First-principles data

formula & symmetry & system & functional & remark & energy of formation [eV per atom] & measured \\
\hline
PbCuH4 & P4/mmm & - & PBE & - & 0.53 & - \\
CdMn5Te6 & C2/m & - & LAK & doubtful: it includes the strain energy of another functional's geometry & -0.29 & - \\
Ca$_3$In$_2$ intermetallic & P4/mbm & - & r2SCAN & - & -0.49 & - \\
Cs$_4$Br$_3$Cl & Im$\bar{3}$m & - & r²SCAN+D4 & - & -2.19 & - \\
YFe$_2$Cu$_5$Al$_5$ intermetallic & Cm & - & PBE & - & -0.23 & - \\
titanium vanadium tantalum carbide Ti$_2$VTa$_2$C$_5$ & R$\bar{3}$m & - & PBE & doubtful: it includes the strain energy of another functional's geometry & -0.72 & - \\
HfZr$_4$C$_2$N$_3$ & I4/mmm & - & SevenNet-0 (machine-learned potential) & - & -1.44 & - \\
As$_2$OTe$_2$ & P4/nmm & - & MACE-MPA-0 (machine-learned potential) & - & -0.15 & - \\
Ga$_4$Tl$_4$Se$_6$TeS & Amm2 & - & PBE & - & -0.54 & - \\
KAs$_4$O$_6$Br & P6/mmm & - & SevenNet-l3i5 (machine-learned potential) & - & -1.33 & - \\
Ge$_3$N$_4$ (germanium nitride) & I$\bar{4}$3d & - & r²SCAN+D3(BJ) & doubtful: it includes the strain energy of another functional's geometry & -0.16 & Ge3N4 (phase not stated): formation enthalpy -15.7 kcal/mol (298 K) \\
Zr$_2$Co$_{12}$AlSn$_{11}$ intermetallic & P$\bar{6}$m2 & - & PBE & - & -0.13 & - \\
HfTi3Si4 & Pmn21 & Pmn21 order with 20% unlike pairs & LAK & doubtful: it includes the strain energy of another functional's geometry & -0.72 & - \\
strontium aluminum hafnium oxide SrAl$_2$HfO$_6$ & Imm2 & - & LDA & - & -3.68 & - \\
AgFeAsCl & R3m & - & PBEsol & not the ground state & -0.07 & - \\
Ga$_3$NPAs & P3m1 & - & LDA & - & -0.28 & - \\
europium lithium oxide EuLiO$_2$ & R$\bar{3}$m & - & PBE & - & -2.45 & - \\
CSi9 & R3m & - & SCAN & doubtful: it includes the strain energy of another functional's geometry & 0.19 & - \\
GdCoSn & Pnma & - & PBE+U & - & -0.44 & - \\
indium aluminum gallium nitride In$_3$AlGa$_2$N$_6$ & P31m & - & PET-OMat-S (machine-learned potential) & - & -0.31 & - \\
InBeN & P21/c & - & PBEsol & - & -0.41 & - \\
Li$_3$TaO$_4$ (lithium orthotantalate) & I4/mmm & - & r2SCAN & doubtful: it includes the strain energy of another functional's geometry & -2.70 & - \\
Al$_3$In$_3$N$_4$P$_2$ & Cm & - & PET-OMat-S (machine-learned potential) & - & -0.40 & - \\
Au$_2$CuInBi intermetallic & P3m1 & - & r2SCAN & - & 0.00 & - \\
CaPb$_2$ intermetallic & P6$_3$/mmc & - & SevenNet-l3i5 (machine-learned potential) & doubtful: it relaxed to a cell whose proportions differ from the given one's by over 8% & -0.32 & - \\
TiC3O8 & C2 & - & SevenNet-l3i5+D3(BJ) (machine-learned potential) & - & -1.37 & - \\
TiCoNi$_2$Al$_4$ intermetallic & Pm & - & PET-OMat-S (machine-learned potential) & - & -0.31 & - \\
Ge6Sn2Se7Te & Pm & - & PBEsol & - & -0.26 & - \\
strontium zirconium oxide Sr$_3$Zr$_2$O$_7$ & I4/mmm & - & PBE & - & -3.19 & - \\
HfSnZr2O6Te2 & Fmm2 & - & r2SCAN & - & -2.47 & - \\
Sc2Ru3Cu3C2 & P-4m2 & - & PET-OMat-S (machine-learned potential) & - & -0.09 & - \\
HfSn2Se6 & P-3m1 & - & LDA & doubtful: it includes the strain energy of another functional's geometry & -0.69 & - \\